Calculated properties

HISS run on O vacancy near the SiO₂/Si₃N₄ interface, site in the amorphous SiO₂ film, 5.1 Å off interface 1, CN = 2 (Si) (remark: one site in one model; includes a wider rearrangement of the stack; not converged with the cell's size; the same calculation in HSE06 missed its lab check) finished: E(+2/0) − E_V, with E_V of amorphous Si₃N₄ = 1.48 eV